When chalcopyrite MgSiAs2 in I-42d is calculated with PBEsol0, the volume is 22.9 A^3/atom.